Calculated properties

formula, space group, system, method, remark, result
BaSrAg2P2, P-3m1, ε_biax = -3.6% in the (0001) plane, PET-MAD-S 1.6 (machine-learned potential), -, strain energy 29.26 meV atom⁻¹; average of the two in-plane principal stresses (tension taken as positive) -5.504 GPa
GaAlP2, P-4m2, under +6.75% shear between [100] and [001], DFT (PBEsol), -, strain energy 18.09 meV atom⁻¹; shear stress component 4.229 GPa
sodium yttrium oxide, P63/mmc, "uniaxial strain ∥ [11-20]: +2%, transverse dimensions constant", TM, -, strain energy 3.082 meV atom⁻¹; uniaxial normal stress (compression negative) 4.072 GPa
B3N2P, I-4m2, ε_biax = -1.5% in the (110) plane, r2SCAN meta-GGA, -, strain energy 7.640 meV atom⁻¹; average of the two in-plane principal stresses (tension taken as positive) -10.46 GPa
chalcopyrite AISe, I-42d, ε_biax = +0.5% in the (110) plane, AM05, -, strain energy 0.311 meV atom⁻¹; average of the two in-plane principal stresses (tension taken as positive) 0.381 GPa
cadmium(II) telluride, -, -0.8% uniaxial strain parallel to [110], bond-order (force field), -, strain energy 0.297 meV atom⁻¹; uniaxial normal stress (compression negative) -0.348 GPa
TiZr2S2Se4, C2/m, ε_biax = +2.25% in the (010) plane, rVV10, -, strain energy 6.081 meV atom⁻¹; average of the two in-plane principal stresses (tension taken as positive) 1.725 GPa
c-boron nitride, -, +2.4% uniaxial strain parallel to [001], PET-MAD-S 1.6 (machine-learned potential), -, strain energy 7.042 meV atom⁻¹; uniaxial normal stress (compression negative) 16.12 GPa
PtIr2Cu3, P-6m2, ε_biax = +2.25% in the (0001) plane, r2SCAN meta-GGA, doubtful, strain energy 19.16 meV atom⁻¹
MoGeO2, C2/m, -2% biaxial strain in the (010) plane, DFT (PBEsol), doubtful, strain energy 8.940 meV atom⁻¹
Sn2ZrSe6, R-3, ε_biax = -2.4% in the (0001) plane, r2SCAN+D3(BJ), -, strain energy 11.91 meV atom⁻¹; average of the two in-plane principal stresses (tension taken as positive) -3.138 GPa
zinc-blende beryllium telluride, -, -1% uniaxial strain parallel to [001], r2SCAN meta-GGA, -, strain energy 0.573 meV atom⁻¹; uniaxial normal stress (compression negative) -0.789 GPa
TlSbTeO6, P312, ε_biax = +2% in the (0001) plane, r2SCAN meta-GGA, -, strain energy 9.900 meV atom⁻¹; average of the two in-plane principal stresses (tension taken as positive) 4.677 GPa
antifluorite dilithium telluride, Fm-3m, ε_biax = -1.5% in the (001) plane, r2SCAN meta-GGA, -, strain energy 1.807 meV atom⁻¹; average of the two in-plane principal stresses (tension taken as positive) -0.852 GPa
CoBi2O6, P-31m, +2.4% uniaxial strain along [0001], SevenNet-l3i5 (machine-learned potential), -, strain energy 1.771 meV atom⁻¹; uniaxial normal stress (compression negative) 1.755 GPa
Lu2C3N6, R32, "+2.25% biaxial strain in the (10-10) plane, other dimensions held", AM05, -, strain energy 12.43 meV atom⁻¹; average of the two in-plane principal stresses (tension taken as positive) 5.608 GPa
BeAg2TiS4, I-42m, "uniaxial strain ∥ [100]: -3%, transverse dimensions constant", r2SCAN meta-GGA, -, strain energy 5.191 meV atom⁻¹; uniaxial normal stress (compression negative) -2.763 GPa
BeZnTe2, Pmn21, +1.2% uniaxial strain along [001], DFT (PBEsol), -, strain energy 0.645 meV atom⁻¹; uniaxial normal stress (compression negative) 0.702 GPa
10H-zinc(II) sulfide, -, "ε_biax = +1.5% in the (11-20) plane, all other strains zero", Stillinger-Weber (force field), -, strain energy 4.323 meV atom⁻¹; average of the two in-plane principal stresses (tension taken as positive) 2.225 GPa
In2GaTe2Se, P-3m1, -1.5% biaxial strain in the (11-20) plane, optPBE-vdW, -, strain energy 2.490 meV atom⁻¹; average of the two in-plane principal stresses (tension taken as positive) -0.990 GPa
Ba2LaTaO6, C2/m, ε_biax = -2% in the (001) plane, r2SCAN meta-GGA, -, strain energy 7.442 meV atom⁻¹; average of the two in-plane principal stresses (tension taken as positive) -3.730 GPa
Pb2MgSSe2, Imm2, "uniaxial strain ∥ [100]: +1.5%, transverse dimensions constant", DFT-LDA, -, strain energy 1.764 meV atom⁻¹; uniaxial normal stress (compression negative) 1.576 GPa
LiSn2I5, C2, -1% uniaxial strain parallel to [100], AM05, -, strain energy 0.191 meV atom⁻¹; uniaxial normal stress (compression negative) -0.140 GPa
As2OSeS, P1, ε_biax = -1.6% in the (010) plane, rVV10, -, strain energy 1.106 meV atom⁻¹; average of the two in-plane principal stresses (tension taken as positive) -0.520 GPa